First-principles data

With MEAM (force field), we obtain for MnFe₅ (space group C2/m, #12) a compression modulus of 162 GPa.

Calculations on a (11-20)-oriented surface of SnGeSeTe (space group R3m, #160) (film thickness 8.3 Å) with HSE06 yield a calculated minimum vertical band gap of 1.116 eV.

With MACE-MPA-0 (machine-learned potential), we obtain for a (010)-oriented surface of Cd₃Se₂S (space group Cmc2₁, #36) (film thickness 7.4 Å) a surface formation energy of 0.24 J/m².

Calculations on a 2D sheet of 4H-SnS₂ (layer count 1) with PBE+D3(BJ) yield an electron affinity (EA) of 5.18 eV. In experiments on SnS2 (P-3m1), the electron affinity is 4.16 eV (single crystal, 300 K, slight surface contamination, possible band bending, XPS and IPES).

With PET-OMat-S (machine-learned potential), we obtain for a (001)-oriented surface of Na₂CdSnS₄ (space group I-42m, #121) (film thickness 6.6 Å) a surface formation energy of 0.51 J/m².

Calculations on a 2D sheet of stage-2 LiC₁₂ (layer count 1) with PBE+D3(BJ) yield a formation enthalpy of -0.04 eV/atom.

With LDA+U, we obtain for wolframite-type MnMoO4 (space group P2/c) (remark: not the ground state) a largest local spin magnetic moment μ_spin of 4.463 Bohr magnetons.

With PET-OMAD-S (machine-learned potential), we obtain for a sheet of W2Te3S a formation enthalpy of -0.22 eV/atom.